electron-induced dipolar dissociation of gaseous RhH(CO)4 into H⁻ and Rh(CO)4⁺ / r²SCAN-D4//ωB97X-D3(BJ) (remark: not checked against measurements) / reaction threshold energy from thermochemistry at 0 K: 9.09 eV
gas-phase dissociative electron attachment e⁻ + In(MeCp) → In⁻ + MeCp / PBE0-D3(BJ)//ωB97X-D3(BJ) (remark: not checked against measurements; an atom's spin-orbit lowering may be too small) / reaction threshold energy from thermochemistry at 0 K: 2.62 eV
gas-phase dissociative ionization e⁻ + GaMe2(SiMe3) → GaMe(SiMe3) + CH3⁺ + 2 e⁻ / PBE0-D3(BJ)//ωB97X-D3(BJ) (remark: not checked against measurements) / reaction threshold energy from thermochemistry at 0 K: 13.00 eV
the gas-phase dissociative electron attachment e⁻ + AcOMe → CH3C(O)OCH2⁻ + H, parent molecule: methyl acetate / PBE0-D3(BJ)//ωB97X-D3(BJ) (remark: not checked against measurements) / reaction threshold energy from thermochemistry at 0 K: 3.63 eV
gas-phase electron-impact dissociative ionization C2H3Cl + e⁻ → CHClCH⁺ (rearranged) + H + 2e⁻, parent molecule: chloroethylene / ωB97M-V//ωB97X-D3(BJ) / reaction threshold energy from thermochemistry at 0 K: 12.64 eV
gas-phase dissociative ionization e⁻ + Si(NMe2)(OEt) → Si(OEt) + NMe2⁺ + 2 e⁻ / PBE0-D3(BJ)//ωB97X-D3(BJ) (remark: not checked against measurements; a ground state's spin is unsure; the ion is taken intact, though it has a lower isomer) / reaction threshold energy from thermochemistry at 0 K: 12.49 eV
gas-phase DEA reaction GeHFCl + e⁻ → GeFCl + H⁻ / r²SCAN-D4//ωB97X-D3(BJ) (remark: not checked against measurements) / reaction threshold energy from thermochemistry at 0 K: 0.61 eV
gas-phase dissociative electron attachment e⁻ + OiPr → Me2CO + H⁻, parent molecule: isopropoxyl radical / r²SCAN-D4//ωB97X-D3(BJ) (remark: not checked against measurements) / reaction threshold energy from thermochemistry at 0 K: -0.10 eV
the gas-phase dissociative ionization e⁻ + LaCl3(AsH3) → LaCl2(AsH3)⁺ + Cl + 2 e⁻ / r²SCAN-D4//ωB97X-D3(BJ) (remark: not checked against measurements) / reaction threshold energy from thermochemistry at 0 K: 10.77 eV
gas-phase EI fragmentation pathway Te(SiH3)2 + e⁻ → [Te(SiH3)]⁺ + SiH3 + 2e⁻ / B2GP-PLYP-D3(BJ)//ωB97X-D3(BJ) (remark: not checked against measurements) / reaction threshold energy from thermochemistry at 0 K: 11.16 eV
gas-phase dissociative ionization e⁻ + SnMe3(CH2tBu) → SnMe3 + CH2tBu⁺ (rearranged) + 2 e⁻ / B2GP-PLYP-D3(BJ)//ωB97X-D3(BJ) (remark: not checked against measurements) / reaction threshold energy from thermochemistry at 0 K: 9.33 eV
gas-phase dissociative attachment (e + CF3COF → FCO + CF3⁻), parent molecule: trifluoroacetyl fluoride / CCSD(T)//ωB97X-D3(BJ) (remark: not checked against measurements) / reaction threshold energy from thermochemistry at 0 K: 2.09 eV
gas-phase ion-pair formation e⁻ + P(NMe2)2 → P(NMe2)⁺ + NMe2⁻ + e⁻ / r²SCAN-D4//ωB97X-D3(BJ) (remark: not checked against measurements) / reaction threshold energy from thermochemistry at 0 K: 9.05 eV
gas-phase DEA reaction CF3CH2CF3 + e⁻ → CF3CHCF3 + H⁻, parent molecule: 1,1,1,3,3,3-hexafluoropropane / CCSD(T)//ωB97X-D3(BJ) (remark: not checked against measurements) / reaction threshold energy from thermochemistry at 0 K: 3.79 eV
gas-phase dissociative electron attachment e⁻ + AcOnBu → CH3CH2CH2CH2O⁻ + CH3CO, parent molecule: butyl acetate / ωB97M-V//ωB97X-D3(BJ) (remark: not checked against measurements) / reaction threshold energy from thermochemistry at 0 K: 2.54 eV
gas-phase dissociative ionization e⁻ + GaCl2(NEtMe) → GaCl2 + NEtMe⁺ (rearranged) + 2 e⁻ / PBE0-D3(BJ)//ωB97X-D3(BJ) (remark: not checked against measurements) / reaction threshold energy from thermochemistry at 0 K: 8.26 eV
gas-phase dissociative electron attachment e⁻ + SiHEt → SiH⁻ + C2H5 / CCSD(T)//ωB97X-D3(BJ) (remark: not checked against measurements) / reaction threshold energy from thermochemistry at 0 K: 1.67 eV
the gas-phase dissociative ionization e⁻ + MnOBr → MnO⁺ + Br + 2 e⁻ / r²SCAN-D4//ωB97X-D3(BJ) (remark: not checked against measurements) / reaction threshold energy from thermochemistry at 0 K: 11.91 eV
gas-phase ion-pair formation e⁻ + SiF(OMe)2 → SiF(OMe)⁻ + OCH3⁺ (rearranged) + e⁻ / CCSD(T)//ωB97X-D3(BJ) (remark: not checked against measurements) / reaction threshold energy from thermochemistry at 0 K: 10.02 eV
F atom elimination from gaseous CF3CH=CF2 upon electron capture to leave the CF3CHCF⁻ anion, parent molecule: 1,1,3,3,3-pentafluoropropene / r²SCAN-D4//ωB97X-D3(BJ) (remark: not checked against measurements) / reaction threshold energy from thermochemistry at 0 K: 3.23 eV
gas-phase dissociative ionization e⁻ + GaH2(NHMe) → GaH2⁺ + NHMe + 2 e⁻ / r²SCAN-D4//ωB97X-D3(BJ) (remark: not checked against measurements) / reaction threshold energy from thermochemistry at 0 K: 10.64 eV
gas-phase ion-pair formation e⁻ + MgCpH → MgCp⁺ + H⁻ + e⁻ / ωB97M-V//ωB97X-D3(BJ) (remark: not checked against measurements) / reaction threshold energy from thermochemistry at 0 K: 8.82 eV
gas-phase dissociative ionization e⁻ + Et2S2 → CH3CH2SSCH2CH2⁺ (rearranged) + H + 2 e⁻, parent molecule: diethyl disulfide / ωB97M-V//ωB97X-D3(BJ) (remark: not checked against measurements) / reaction threshold energy from thermochemistry at 0 K: 10.46 eV
the gas-phase dissociative ionization e⁻ + MoO2HCl → MoO2H + Cl⁺ + 2 e⁻ / PBE0-D3(BJ)//ωB97X-D3(BJ) (remark: not checked against measurements) / reaction threshold energy from thermochemistry at 0 K: 17.43 eV
gas-phase EI fragmentation pathway MoO2Cl2(OH2) + e⁻ → [MoO2Cl2]⁺ + H2O + 2e⁻ / B2GP-PLYP-D3(BJ)//ωB97X-D3(BJ) (remark: not checked against measurements) / reaction threshold energy from thermochemistry at 0 K: 12.32 eV
gas-phase dissociative ionization e⁻ + Sc(OMe)3 → Sc(OMe)2⁺ + OCH3 + 2 e⁻ / B2GP-PLYP-D3(BJ)//ωB97X-D3(BJ) (remark: not checked against measurements) / reaction threshold energy from thermochemistry at 0 K: 10.63 eV
gas-phase dissociative electron attachment e⁻ + InMeF2 → InF2⁻ + CH3 / r²SCAN-D4//ωB97X-D3(BJ) (remark: not checked against measurements) / reaction threshold energy from thermochemistry at 0 K: -0.59 eV
gas-phase dissociative electron attachment e⁻ + HfCp(OH) → Hf(OH) + Cp⁻ / B2GP-PLYP-D3(BJ)//ωB97X-D3(BJ) (remark: not checked against measurements) / reaction threshold energy from thermochemistry at 0 K: 2.59 eV
the gas-phase dissociative electron attachment e⁻ + HfCl3(OEt) → HfCl3⁻ + OEt / r²SCAN-D4//ωB97X-D3(BJ) (remark: not checked against measurements; a structure keeps a stray imaginary mode) / reaction threshold energy from thermochemistry at 0 K: 4.08 eV
the gas-phase dissociative electron attachment e⁻ + InF2Br → InF2 + Br⁻ / PBE0-D3(BJ)//ωB97X-D3(BJ) (remark: not checked against measurements) / reaction threshold energy from thermochemistry at 0 K: -0.18 eV
gas-phase dissociative ionization e⁻ + Ge(O)Me → GeMe⁺ + O + 2 e⁻ / PBE0-D3(BJ)//ωB97X-D3(BJ) (remark: not checked against measurements) / reaction threshold energy from thermochemistry at 0 K: 11.58 eV
dissociative ionization of gaseous PCl by electron impact to give P + Cl⁺ + 2 e⁻ / CCSD(T)//ωB97X-D3(BJ) (remark: not checked against measurements) / reaction threshold energy from thermochemistry at 0 K: 16.09 eV